First-principles data

| Compound | Case | Functional | Remark | Change in ionisation energy from the bare film (from the bulk band edge, mean of both faces) [eV] |
|---|---|---|---|---|
| t-Hf0.5Zr0.5O2 (100) slab in vacuum (P42/nmc, 8 cation layers) | Miller indices referred to a 3.6 × 3.6 × 5.2 Å cell, alternating Hf and Zr planes, 5 H2O adsorbed per 37 Å² cell on each surface | one-shot HSE06 on r²SCAN+rVV10 orbitals and geometries | not checked against measurements; the bare film is only metastable; it may have no barrier to the lower form; some molecules are loosely bound and turn easily; sensitive to the arrangement of H; only metastable | -1.22 |